Simulation summary

MACE-MPA-0 (machine-learned potential) run on Mn₂V₆Ti (C2/m, #12) finished: lowest zone-center optical phonon frequency (negative if imaginary) = 92.43 1/cm
SevenNet-0 (machine-learned potential) run on GaMg₂Ba₂ (C2/c, #15) finished: lowest zone-center optical phonon frequency (negative if imaginary) = 45.16 1/cm
SevenNet-0 (machine-learned potential) run on Au₆MgBa₂Si (R3̄m, #166) finished: lowest zone-center optical phonon frequency (negative if imaginary) = 39.39 1/cm
EAM (force field) run on AlPdMg₂ (P6₃/mmc, #194) finished: lowest zone-center optical phonon frequency (negative if imaginary) = -52.97 1/cm
rVV10 run on RhPoBr (C2/m, #12) finished: lowest zone-center optical phonon frequency (negative if imaginary) = 59.82 1/cm
DFT-PBEsol run on Sn₂Al₃CoZr₃ (P6̄2m, #189) finished: lowest zone-center optical phonon frequency (negative if imaginary) = 105.7 1/cm
PET-OMAD-S (machine-learned potential) run on Ag₃MgCa₂ (P3̄m1, #164) finished: lowest zone-center optical phonon frequency (negative if imaginary) = 23.57 1/cm
MACE-MPA-0 (machine-learned potential) run on Ca4Pt3Ag (R-3m) finished: lowest zone-center optical phonon frequency (negative if imaginary) = 48.30 1/cm
PET-OMat-S (machine-learned potential) run on Cu₆Pd₅Pt (Cmmm, #65) finished: lowest zone-center optical phonon frequency (negative if imaginary) = 25.00 1/cm
DFT-PBEsol run on Al₃Cu₂NiZr₃ (P6̄2m, #189) finished: lowest zone-center optical phonon frequency (negative if imaginary) = 134.2 1/cm
PET-MAD-S 1.6 (machine-learned potential) run on Pt₃Te₂ (R32, #155) finished: lowest zone-center optical phonon frequency (negative if imaginary) = 99.80 1/cm
DFT-PBEsol run on ordered PbS₀.₂Se₀.₄Te₀.₄ (C2/m, #12) (remark: doubtful: it relaxed to a cell whose proportions differ from the given one's by over 8%) finished: lowest zone-center optical phonon frequency (negative if imaginary) = 29.17 1/cm
EAM (force field) run on Pd₃CoFe₂ (P4/mmm, #123) finished: lowest zone-center optical phonon frequency (negative if imaginary) = 81.77 1/cm
DFT-PBEsol run on ZnCo₂Y (R3m, #160) finished: lowest zone-center optical phonon frequency (negative if imaginary) = 114.9 1/cm
PET-MAD-S 1.6 (machine-learned potential) run on Ta₃As (I4̄, #82) finished: lowest zone-center optical phonon frequency (negative if imaginary) = 32.84 1/cm
DFT-PBEsol run on Au₃Pd₂La₃ (Cmcm, #63) finished: lowest zone-center optical phonon frequency (negative if imaginary) = 28.31 1/cm
MACE-MPA-0 (machine-learned potential) run on CuNiPd (I4mm, #107) finished: lowest zone-center optical phonon frequency (negative if imaginary) = 133.2 1/cm
DFT-PBEsol run on Cu₇Ni₃ (C2/m, #12) finished: lowest zone-center optical phonon frequency (negative if imaginary) = 105.3 1/cm
optPBE-vdW run on NiScMg (P6̄2m, #189) finished: lowest zone-center optical phonon frequency (negative if imaginary) = 97.83 1/cm
SevenNet-l3i5 (machine-learned potential) run on Al₄ZnNi (I4₁/amd, #141) finished: lowest zone-center optical phonon frequency (negative if imaginary) = 101.0 1/cm
DFT-PBEsol run on Ti₄SiC₂S (P6̄m2, #187) finished: lowest zone-center optical phonon frequency (negative if imaginary) = 139.1 1/cm
rVV10 run on NbSeTe (R3m, #160) finished: lowest zone-center optical phonon frequency (negative if imaginary) = 103.2 1/cm
DFT-PBEsol run on NbHf₂CN₂ (I4mm, #107) finished: lowest zone-center optical phonon frequency (negative if imaginary) = 129.2 1/cm
PET-OMAD-S (machine-learned potential) run on ordered Ga₀.₇Al₀.₃ (C2/m, #12) (remark: doubtful: it relaxed to a cell whose proportions differ from the given one's by over 8%) finished: lowest zone-center optical phonon frequency (negative if imaginary) = 49.18 1/cm
DFT-PBEsol run on TiV2 (I4/mmm) finished: lowest zone-center optical phonon frequency (negative if imaginary) = 187.6 1/cm
SevenNet-0 (machine-learned potential) run on TlSbTeO₆ (P312, #149) finished: lowest zone-center optical phonon frequency (negative if imaginary) = 46.17 1/cm
PET-OMat-S+D3(BJ) (machine-learned potential) run on GaAuBrI₃ (P1, #1) finished: lowest zone-center optical phonon frequency (negative if imaginary) = 29.88 1/cm
DFT-PBEsol run on AuRh₂Zr₂ (P4/mbm, #127) finished: lowest zone-center optical phonon frequency (negative if imaginary) = -54.94 1/cm
SevenNet-0 (machine-learned potential) run on CaAlSi (I41md) finished: lowest zone-center optical phonon frequency (negative if imaginary) = 89.88 1/cm
DFT-PBEsol run on Ti5PdSb2 (I4/mcm) finished: lowest zone-center optical phonon frequency (negative if imaginary) = 68.12 1/cm
DFT-r2SCAN run on CoRh₂Ru (R3̄m, #166) finished: lowest zone-center optical phonon frequency (negative if imaginary) = 74.57 1/cm
DFT-PBEsol run on AlPdZr₂ (P4/mmm, #123) finished: lowest zone-center optical phonon frequency (negative if imaginary) = 107.9 1/cm